First-principles data

* unimolecular decomposition CBr3⁻ → Br⁻ + CBr2 in vacuum: ωB97M-V//ωB97X-D3(BJ) (remark: not checked against measurements) dissociation energy at 0 K 1.29 eV
* amorphous SiO2 with 4.1 OH per nm², band of the symmetric C-H stretch of CH3 bonded to Si (one mode per cell) at the reacting site after the step O-H* + SiMe2(NMe2)2 → O-SiMe(NMe2)2* + CH4, 1.5 nm² cell: rev-vdW-DF2 (remark: not checked against measurements; one small patch, and a learned potential made the glass; the product may have lower forms) infrared intensity (per cell, field normal to the surface) 0.7 km/mol
* Ag [Fm-3m], O migration by the interstitial mechanism: PBEsol on rescaled r2SCAN geometries (remark: the same calculation in r2SCAN missed its lab check on diffusivities) migration barrier for diffusion in three dimensions (without zero-point energy) 0.49 eV, migration barrier for diffusion in three dimensions (with zero-point energy from r2SCAN) 0.48 eV
* originally adsorbate-free amorphous Al2O3 following an uptake of 7.2 HCl per nm², 1.11 nm² cell: r2SCAN+rVV10 (remark: a rebuilt layer, which a real surface needn't reach; one patch of a glass that a learned potential made) mean Bader charge before the modification (surface O bonded to 1 H of the added atoms) -1.70 e, mean Bader charge after the modification (surface O bonded to 1 H of the added atoms) -1.52 e, mean length of the intact back bonds to Al before the modification (surface O bonded to 1 H of the added atoms) 1.748 Å, mean length of the intact back bonds to Al after the modification (surface O bonded to 1 H of the added atoms) 1.833 Å